First-principles data

r2SCAN gives orthorhombic NdNb3O9 [Pna2_1, orthorhombic] a cell volume per atom of 12.0 Å³ per atom.
r2SCAN predicts that tetragonal Ba2La7As3Se6 [I4/mmm, tetragonal] has a mass per unit volume of 5.89 g/cc, a cohesive energy of 5.22 eV/atom and a DOS(E_F) of 0.356 per eV per atom.
r²SCAN+U+rVV10 predicts that monoclinic LiCuO2 [C2/m, monoclinic] has a shear modulus of elasticity of 47 GPa and a Young modulus of 118 GPa.
r2SCAN gives rhombohedral Ti4Mn2CoSn (11-20) [R-3m, rhombohedral] a vacuum work function of 4.15 eV.
r2SCAN gives Hf(CN2)2 [R-3] a shear modulus of elasticity of 18 GPa and a Young modulus of 48 GPa.
r2SCAN predicts that the (101) surface of Y2Zn6Th2O6S7 [P-4m2] has a surface energy γ of 0.81 J m⁻².
r²SCAN+rVV10 gives TiGe2O6 [P42/mnm] an enthalpy of formation of -2.36 eV/atom.
r2SCAN gives cubic Ta3PtGe2C [Fd-3m, cubic] a shear modulus of elasticity of 85 GPa and a Young modulus of 228 GPa.
RPA on RPBE's orbitals, for r²SCAN's lowest face predicts that hexagonal ordered Hf0.5Zr0.5Ni3 [P6_3/mmc, hexagonal] has a γ_RPA of 2.43 J m⁻².
r²SCAN+rVV10 predicts that a (210)-oriented surface of orthorhombic dirubidium tetrathiomolybdate (Rb2MoS4) [Pnma, orthorhombic] has a surface energy γ of 0.26 J m⁻².
r2SCAN predicts that the (001) surface of URh6Sn [P4/mmm] has a surface energy γ of 1.67 J m⁻².
r2SCAN gives rhombohedral Na3Y4AgSe6S2 [R-3m, rhombohedral] a shear modulus of elasticity of 27 GPa and a Young modulus of 67 GPa.
r2SCAN predicts that Ti3CN [P3112] has a B_0 of 196 GPa.
PBEsol gives cubic Pa4Ge3 (100) [I-43d, cubic] (remark: perhaps lowered by a distortion) a surface energy γ of 1.54 J m⁻².
r2SCAN predicts that Na2RuO3 [C2/c] has a largest atom-resolved magnetic moment of 1.12 μB, a J_s of 0.00 T and a lowest energy among non-FM spin configurations, referenced to FM of -22 meV per magnetic atom.
r²SCANh predicts that Bi3Ge5BPoO18 [P1] has a cell volume per atom of 14.1 Å³ per atom.
HSE06 predicts that orthorhombic gadolinium(III) oxide (Gd2O3) [Pbca, orthorhombic] has a magnetic moment per atom of 0.00 Bohr magnetons per atom.
r2SCAN gives orthorhombic Sr3ZrTi2N6 [Pmmn, orthorhombic] a mass per unit volume of 4.83 g/cc, a decomposition energy ΔE_d (compound minus competing phases) of 12 meV per atom and a cohesive energy of 5.68 eV/atom.
r²SCAN+rVV10 gives tetragonal Ac2O2Te [I4/mmm, tetragonal] a magnetic moment per atom of 0.00 Bohr magnetons per atom.
r2SCAN predicts that rhombohedral CoAlO3 [R32, rhombohedral] has an enthalpy of formation of -2.29 eV/atom.
PBEsol predicts that hexagonal Sc3Ni7B2 (10-12) [P6_3/mmc, hexagonal] (NM calculation) has a vacuum work function of 4.05 eV.
r2SCAN predicts that cubic PtSnSi [F-43m, cubic] has a shear modulus of elasticity of 19 GPa and a Young modulus of 55 GPa.
PBEsol predicts that tetragonal CeThO4 (201) [P4/mmm, tetragonal] has a surface energy γ of 1.05 J m⁻².
r2SCAN gives hexagonal Ti4C3As [P6_3/mmc, hexagonal] an enthalpy of formation of -1.00 eV/atom.
r²SCAN+U gives tetragonal MoO(PO4) [P4/n, tetragonal] a B_0 of 54 GPa.
HSE06 predicts that CdInAsS [R3m] has a calculated direct gap E_g^dir of 0.92 eV and a calculated band gap including spin-orbit coupling of 0.79 eV.
r²SCAN+rVV10 predicts that wurtzite Ge0.5Si0.5 has a B_0 of 86 GPa.
r2SCAN predicts that the (0001) surface of ZrNTe [R-3m] has a vacuum work function of 5.35 eV.
r2SCAN gives orthorhombic CaB5O7F3 [Cmc2_1, orthorhombic] an enthalpy of formation of -2.94 eV/atom.
r²SCAN+U+rVV10 gives triclinic Li4Cr5F30 (10-1) [P-1, triclinic] a surface energy γ of 0.28 J m⁻².
r2SCAN predicts that the neutral V_Cd defect in cubic LiCdAl3P4 [P-43m, cubic] has a vacancy-induced change in total magnetic moment of 1.97 μB.
derived from HSE06, and from the study of doping limits (r²SCAN+rVV10, against HSE06's band edges) predicts that triclinic LiCd2Al5Te10 [P1, triclinic] has a Fermi energy range ΔE_F between the two doping limits of 0.79 eV.